Simulation summary

LDA run on SnGeS2 (space group Cm), -1.5% biaxial strain in the (001) plane finished: unit-cell parameter a = 6.662 Å, cell length b = 3.814 Å, D_calc = 5.154 g/cm3, average distance from each atom to its closest neighbor = 2.658 Å